DFT results

## ordered Hf₀.₂₅Zr₀.₇₅O₂ [P4̄m2, #115], -4.5% equibiaxial strain in (001), other strain components zero
GGA-PBE results
mean nearest-neighbor separation: 2.037 Å
shortest Hf–neighbor distance in the first coordination shell: 2.029 Å
maximum first-shell bond length around hafnium: 2.029 Å

## ordered CaCd₃Si₀.₅Ge₀.₅ [P4mm, #99], -2.4% strain along the [001] axis, no transverse cell relaxation
GGA-PBEsol results
mean nearest-neighbor separation: 2.735 Å
shortest Ge–neighbor distance in the first coordination shell: 2.539 Å
maximum first-shell bond length around germanium: 2.730 Å